The (010) facet of MgSiPAs (#9) (12.4 Å thick) was studied in HSE06, where its calculated band gap equals 1.7 eV.
The (010) facet of Sc2Se3 (scandium sesquiselenide) (#11) (5.7 Å thick) was studied in GGA-PBEsol, where its calculated band gap equals 1.1 eV. In the lab, bulk Sc2Se3 (Fddd) shows a band gap of 2.13 eV.
Within HSE06, Cd2HgC3N6 (C2/m) is found to have a calculated band gap of 2.5 eV.
Hf3CoNi2Al3 (#189) was studied in HISS, where its calculated band gap equals 0.0 eV.
The (010) facet of Pb3SeTe2 (#15) (6.7 Å thick) was studied in HISS, where its calculated band gap equals 0.3 eV.
Within GGA-PBEsol, the (100) surface of AgCd2GaSe4 (I-42m) (6.0 Å film) is found to have a calculated band gap of 1.2 eV. Measurements on bulk AgCd2GaSe4 (phase not stated) find a band gap of 1.7 eV (293 K, approximate value).
Within HSE06, the (11-20) facet of Ga4BAs4Sb (#160) (5.9 Å thick) is found to have a calculated band gap of 0.8 eV.
Within GGA-PBEsol, the (110) facet of La3Ag4Sn2Ge2 (#12) (19.4 Å thick) is found to have a calculated band gap of 0.0 eV.
Within HISS, the (010) facet of KNaTl2O2 (#8) (5.3 Å thick) is found to have a calculated band gap of 1.6 eV.
Within LDA, an ultrathin sheet of β-cuprous iodide (#164) (3L) is found to have a calculated band gap of 1.6 eV. In the lab, bulk CuI (F-43m) shows a band gap of 2.95 eV (298 K).
The (100) facet of H2InPO5 (#2) (10.4 Å thick) was studied in HISS, where its calculated band gap equals 4.5 eV.
HfTiV2N4 (#160) was studied in HSE06, where its calculated band gap equals 0.0 eV.